Simulation summary

InGaZnO4 glass, reaction Zn-O + CH3OH → Zn-OCH3 + H-O of one molecule with one Zn-O bond, for cleavage of one typical 1.99 Å bond between the Zn under attack (bound to 5 O) and the departing O (bound to 3 Zn and 1 Ga, at 101°, 105° and 132° to that bond) / r2SCAN+rVV10 (remark: a learned potential made the glass; other bonds change too; a higher saddle may lie on the way) / zero-point energy correction to the transition-state energy relative to the free gas and the empty glass 0.11 eV
H-terminated InN(0001)-(2×2) with N adatoms, reaction NH2(g) + H* → NH3(g) (abstraction by a radical) at a surface N adatom, cell cross-section 1.30 nm² parallel to the surface / r2SCAN+rVV10 / ZPE correction to the apparent activation barrier, measured from the separated reactants 0.07 eV / change in the reaction energy on including ZPE, for separated reactants going to separated products 0.11 eV
amorphous SiO2 with 4.1 F per nm², etch step (*O)2SiF2 + Cl(g) → (*O)SiClF2 + *O• (Cl• breaking the Si-O back bond, from the Si side), at a site where one Si atom starts bonded to F at 1.56, F at 1.58, O at 1.60, O at 1.61 Å, 1.45 nm² cell / r2SCAN+rVV10 (remark: one patch of a glass that a learned potential made; one site of one small amorphous model; the surface is metastable, as it has a lower form; without the halogen atom's spin-orbit coupling) / zero-point vibrational energy correction to the TS energy, with separated reactants as the zero of energy -0.04 eV / change in zero-point energy on adsorption, before reaction 0.01 eV / ΔE_ZPE for the reaction, from isolated reactants to product -0.02 eV
amorphous Hf2Si2O5N2, reaction Si-N + H2 → Si-H + H-N of one molecule with one Si-N bond, at one 1.69 Å bond picked as typical, with the attacked Si bonded to 2 O and 2 N, and the leaving N to 3 Si at angles of 120° and 151° to the bond / r2SCAN+rVV10 (remark: a learned potential made the glass; other bonds change too; the attacked bond doesn't fully break) / zero-point energy correction to the transition-state energy relative to the free gas and the empty glass 0.14 eV / ZPE correction to ΔE_rxn (relative to the separated gas molecule and glass) 0.31 eV